When a slab model of the orthorhombic Pca21 Hf0.5Zr0.5O2 (101) surface (free-standing, 8 cation layers) (polar c axis, alternating Hf and Zr planes, 1×2 supercell, 3 F⁻ adsorbed on the positive surface and 3 O replaced by F on the negative surface per 74 Å² cell) is calculated with r²SCAN+rVV10 (remark: not checked against measurements), the mean bond length of F bound to 1 cation (at the polarization's negative face) is 1.92 Å, the mean Bader charge of F bound to 1 cation (at the polarization's negative face) is -0.71 e, the avg. F bond length (F CN = 2, negative polar face) is 2.17 Å, the average partial charge (Bader) of F with cation coordination number 2 at the negative polar surface is -0.79 e, the avg. O bond length (O CN = 3, negative polar face) is 2.13 Å and the average partial charge (Bader) of O with cation coordination number 3 at the negative polar surface is -1.31 e.
When an isolated slab of 8 cation layers cleaved from bulk α-Al2O3 (corundum, R-3c) along the (0001) plane (reference cell for hkl: 4.8 × 4.8 × 13.0 Å, adsorbate loading per face: 2 HF per 20 Å²) is calculated with r²SCAN+rVV10 (remark: not checked against measurements; sensitive to the arrangement of H), the mean bond length of F bound to 1 cation (at the face with the lower vacuum level) is 1.73 Å, the mean Bader charge of F bound to 1 cation (at the face with the lower vacuum level) is -0.84 e, the ⟨d_M–F⟩ for μ_3-F at the lower-E_vac surface is 1.99 Å, the average Bader charge of 3-fold cation-coordinated fluorine at the lower-vacuum-level surface is -0.91 e, the ⟨d_M–O⟩ for μ_3-O at the lower-E_vac surface is 1.81 Å and the average Bader charge of 3-fold cation-coordinated oxygen at the lower-vacuum-level surface is -1.65 e.
When a freestanding anatase (I41/amd) TiO2 (001) slab with 6 cation layers (2×2 cell, with 3 × (O replaced by 2 F) on each face per 57 Å² cell) is calculated with r²SCAN+rVV10 (remark: not checked against measurements), the average bond length d of surface F atoms with 1 cation neighbor is 1.75 Å, the Bader charge averaged over surface F atoms with 1 cation–F bond is -0.58 e, the mean bond distance from surface F to its 2 nearest-neighbor cations is 1.96 Å, the Bader partial charge averaged over surface fluorine atoms bridging 2 cations is -0.72 e, the mean bond distance from surface O to its 2 nearest-neighbor cations is 1.81 Å and the Bader partial charge averaged over surface oxygen atoms bridging 2 cations is -1.07 e.
We ran r²SCAN+rVV10 on a slab model of the orthorhombic Pca21 ZrO2 (101) surface (free-standing, 8 cation layers) (polar axis along c, 1×2 cell, F⁻ adsorption on the positive face and F-for-O substitution on the negative face, 1 of each per 74 Å² cell) (remark: not checked against measurements) and found that its mean bond length of F bound to 1 cation (at the polarization's positive face) is 1.92 Å, its mean Bader charge of F bound to 1 cation (at the polarization's positive face) is -0.71 e, its mean bond distance from O to its 2 nearest-neighbor cations at the surface the polarization points toward is 1.99 Å, its average Bader charge of 2-fold coordinated O on the positive polar surface is -1.23 e, its mean bond distance from O to its 3 nearest-neighbor cations at the surface the polarization points toward is 2.13 Å and its average Bader charge of 3-fold coordinated O on the positive polar surface is -1.31 e.
We ran r²SCAN+rVV10 on a wurtzite ZnO (10-10) slab model (space group P63mc, 6 cation layers, no substrate) (2×1 lateral supercell (A = 34 Å²), top and bottom surfaces each carrying 2 HF) (remark: not checked against measurements) and found that its average bond length d of surface F atoms with 1 cation neighbor is 1.87 Å, its Bader charge averaged over surface F atoms with 1 cation–F bond is -0.74 e, its mean bond distance from surface O to its 4 nearest-neighbor cations is 1.98 Å, its Bader partial charge averaged over surface oxygen atoms bridging 4 cations is -1.27 e, its avg. M–OH bond length (surface OH, bound to 3 cations) is 2.00 Å and its average Bader charge on surface OH groups coordinated to 3 metal atoms is -0.61 e.
We ran r²SCAN+rVV10 on a free-standing (101) film of 6 cation layers cut from polar orthorhombic (Pca21) HfO2 (polar axis c, with 1 × (F⁻ added on the positive face and O replaced by F on the negative face) per 36 Å² cell) (remark: not checked against measurements) and found that its mean bond length of F bound to 1 cation (at the polarization's positive face) is 1.93 Å, its mean Bader charge of F bound to 1 cation (at the polarization's positive face) is -0.73 e, its mean bond distance from O to its 2 nearest-neighbor cations at the surface the polarization points toward is 2.00 Å, its average Bader charge of 2-fold coordinated O on the positive polar surface is -1.27 e, its mean bond distance from O to its 3 nearest-neighbor cations at the surface the polarization points toward is 2.12 Å and its average Bader charge of 3-fold coordinated O on the positive polar surface is -1.31 e.
We ran r²SCAN+rVV10 on a free-standing (11-20) film of 10 cation layers cut from wurtzite (P63mc) AlN (with 3 HF taken up on each face per 27 Å² cell) (remark: not checked against measurements) and found that its average bond length d of surface F atoms with 1 cation neighbor is 1.70 Å, its Bader charge averaged over surface F atoms with 1 cation–F bond is -0.88 e, its avg. M–NH bond length (surface NH, bound to 3 cations) is 1.89 Å, its average Bader charge on surface NH groups coordinated to 3 metal atoms is -1.59 e, its avg. M–NH2 bond length (surface NH2, bound to 2 cations) is 1.93 Å and its average Bader charge on surface NH2 groups coordinated to 2 metal atoms is -0.77 e.
When an isolated slab of 5 cation layers cleaved from bulk Fm-3m fluorite CeO2 parallel to (111) (2 F in place of one O, substitution density 1 per 51 Å² on each surface) is calculated with r²SCAN+rVV10 (remark: not checked against measurements), the average bond length d of surface F atoms with 1 cation neighbor is 2.05 Å, the Bader charge averaged over surface F atoms with 1 cation–F bond is -0.65 e, the mean bond distance from surface F to its 3 nearest-neighbor cations is 2.51 Å, the Bader partial charge averaged over surface fluorine atoms bridging 3 cations is -0.79 e, the mean bond distance from surface O to its 3 nearest-neighbor cations is 2.29 Å and the Bader partial charge averaged over surface oxygen atoms bridging 3 cations is -1.14 e.
When a free-standing (100) film of 6 cation layers cut from rutile (P42/mnm) SnO2 (2×1 cell, with 1 × (O replaced by 2 F) on each face per 30 Å² cell) is calculated with r²SCAN+rVV10 (remark: not checked against measurements), the average bond length d of surface F atoms with 1 cation neighbor is 1.92 Å, the Bader charge averaged over surface F atoms with 1 cation–F bond is -0.71 e, the mean bond distance from surface F to its 2 nearest-neighbor cations is 2.10 Å, the Bader partial charge averaged over surface fluorine atoms bridging 2 cations is -0.73 e, the mean bond distance from surface O to its 2 nearest-neighbor cations is 1.98 Å and the Bader partial charge averaged over surface oxygen atoms bridging 2 cations is -1.13 e.